Computed values

am-SiO2 with a surface OH concentration of 4.1 per nm², C atom (in a molecule with no bond to the surface; bonded to O and Ru; C-O 1.14 Å, C-Ru 1.93 Å; one of 2 alike) of intact adsorbed tricarbonyl(1,3-cyclohexadiene)ruthenium, surface coverage 0.69 nm⁻² by HSE06 ΔSCF on r2SCAN+rVV10 geometries (remark: not checked against measurements; one small patch, and a learned potential made the glass; the surface is metastable, as it has a lower form) → core-level C 1s binding-energy shift (relative to C bonded to O and Ru in gaseous Ru(chd)(CO)3) -0.29 eV
0.25 ML O(hcp)/Ru(0001)-(2×2), C atom (bonded to N and 2 C; 2.8 Å above the adsorbate-free surface's top heavy atom) of intact adsorbed benzotriazole, surface coverage 0.99 nm⁻² by r2SCAN ΔSCF on r2SCAN+rVV10 geometries (remark: not checked against measurements) → core-level C 1s binding-energy shift (relative to C bonded to N and 2 C in gaseous benzotriazole, 1.36, 1.39 and 1.41 Å from its heavy neighbours, after adding the adsorbate-free surface's work function) -0.84 eV, initial-state part of the C 1s shift (relative to C bonded to N and 2 C in gaseous benzotriazole, 1.36, 1.39 and 1.41 Å from its heavy neighbours, after adding the adsorbate-free surface's work function) 1.68 eV, final-state (screening) part of the C 1s shift (relative to C bonded to N and 2 C in gaseous benzotriazole, 1.36, 1.39 and 1.41 Å from its heavy neighbours, after adding the adsorbate-free surface's work function) -2.52 eV
bare AlN(10-10), C atom (bonded to 2 O, and to N of the surface) of intact adsorbed CO2, coverage 1.08 per nm² by HSE06 ΔSCF on r2SCAN+rVV10 geometries (remark: not checked against measurements; less sure, as electrons probably drifted into a level that the hole pulls down) → C 1s binding energy shift relative to C bonded to 2 O in gas-phase CO2 -3.45 eV
bare RuAl (110) substrate, C atom (bonded to H and 2 C, and to 2 Ru of the surface; one of 2 alike) of intact adsorbed MgCp2, surface coverage 1.00 nm⁻² by RPBE ΔSCF on r2SCAN+rVV10 geometries (remark: not checked against measurements; partly dissociated, with a bond stretched by over 18%; at best metastable, as a reacted form is lower) → core-level C 1s binding-energy shift (relative to C bonded to H, 2 C and Mg in gaseous MgCp2, after adding the adsorbate-free surface's work function) -0.67 eV
O-covered Mo(110) (0.50 ML, threefold sites, 2×1), C atom (in C2H6Ga; bonded to 3 H and Ga; one of 2 alike) of reacted GaMe3 (split into C2H6Ga (on O) and CH3 (on Mo)), surface coverage 0.89 nm⁻² by PBEsol ΔSCF on r2SCAN+rVV10 geometries (remark: not checked against measurements; other products may be lower) → C 1s XPS chemical shift vs. gas-phase Ga(CH3)3 (C bonded to 3 H and Ga) after adding the surface's pre-adsorption work function -0.59 eV
Ir(111) surface with a 1/4 ML (2×2) oxygen overlayer in fcc hollow sites, C atom (bonded to 3 H and C; 1.8 Å above the adsorbate-free surface's top heavy atom) of intact adsorbed C2H6, surface coverage 0.98 nm⁻² by PBEsol ΔSCF on r2SCAN+rVV10 geometries (remark: not checked against measurements) → vacuum-referenced C 1s binding-energy shift (work function of the adsorbate-free surface added) vs. gas-phase C2H6 (C bonded to 3 H and C) -1.56 eV
bare (100)-oriented silicon surface with asymmetric dimers in a primitive (2×2) pattern, C atom (bonded to 3 C and N) of intact adsorbed tBuNH2, surface coverage 0.85 nm⁻² by HSE06 ΔSCF on r2SCAN+rVV10 geometries (remark: not checked against measurements) → core-level C 1s binding-energy shift (relative to C bonded to N and 3 C in gaseous tBuNH2) 0.55 eV
bare monoclinic-phase ZrO2 (-111) substrate, C atom (bonded to O and 2 C) of intact adsorbed hexafluoroacetylacetone (enol), surface coverage 0.75 nm⁻² by HSE06 ΔSCF on r2SCAN+rVV10 geometries (remark: not checked against measurements; at best metastable, as a reacted form is lower) → C 1s binding energy shift relative to C bonded to O and 2 C in gas-phase Hhfac (heavy-atom neighbors at 1.23, 1.43 and 1.54 Å) -2.67 eV
ordered Hf0.5Zr0.5O2 in Pc, monoclinic, Al substitutional on Hf paired with a C substitutional on O, polar orthorhombic phase, Hf and Zr in alternate (001) planes, charge +3, on the O site with 2 Hf at 2.04 to 2.13 Å and 1 Zr at 2.17 Å, atom: C with 2 O at 1.29 to 1.31 Å and 1 Al at 1.96 Å, part of the defect by r2SCAN ΔSCF (remark: such values missed their lab check) → C 1s BE shift referenced to the carbon-on-oxygen defect with charge -2 8.56 eV, C 1s initial-state CLS vs. C_O (q = -2) 7.25 eV, core-hole screening contribution to the C 1s binding-energy shift with respect to substitutional C_O with charge -2 1.31 eV
TaN(100) (cubic, clean, distorted), C atom (in C4F2; bonded to F and 2 C) of reacted hexafluorobutadiene (split into C4F2 (on N and Ta) and 4 × F (on Ta)), surface coverage 0.65 nm⁻² by PBEsol ΔSCF on r2SCAN+rVV10 geometries (remark: not checked against measurements; the thin slab distorts; the surface is metastable, as it has a lower form; the slab is probably too thin, so it may be 0.4 eV off; other products may be lower) → core-level C 1s binding-energy shift (relative to C bonded to 2 C and F in gaseous C4F6, after adding the adsorbate-free surface's work function) -4.46 eV
SiO2 on diamond(111), C atom (bonded to 4 C at 1.54 Å; 4.8 Å into the diamond from the interface) in a stack by HSE06 ΔSCF (remark: atoms' shifts narrowly missed their lab check; one small model of the interface) → core-level C 1s binding-energy shift (relative to the mean line inside the diamond) 0.00 eV
(0001) surface of β-Si3N4 with NH2 and NH coverages of 6.0 and 6.0 nm⁻², C atom (bonded to 2 H, C and Zn; one of 2 alike) of intact adsorbed ZnEt2, surface coverage 0.67 nm⁻² by r2SCAN ΔSCF on r2SCAN+rVV10 geometries (remark: not checked against measurements) → core-level C 1s binding-energy shift (relative to C bonded to 2 H, C and Zn in gaseous ZnEt2) -2.22 eV, initial-state part of the C 1s shift (relative to C bonded to 2 H, C and Zn in gaseous ZnEt2) -1.23 eV, final-state (screening) part of the C 1s shift (relative to C bonded to 2 H, C and Zn in gaseous ZnEt2) -0.99 eV